{"compound": "α-cristobalite SiO2(101) with 4.9 single silanols per nm²", "system": "reaction O-SiH3* + H2O2 → O-SiH2(OH)* + H2O (oxidant's insertion; following O-H* + SiH3(NiPr2) → O-SiH3* + HNiPr2; the grafted Si is bonded to one O of the surface), 1.63 nm² cell", "method": "transition-state theory on ωB97M-V//r2SCAN+rVV10", "remark": "not checked against measurements", "log10 of the rate constant of crossing the barrier in s⁻¹ (from the adsorbed state, 100 °C)": -7.0, "log10 of the rate constant of crossing the barrier in s⁻¹ (from the adsorbed state, 200 °C)": -3.1}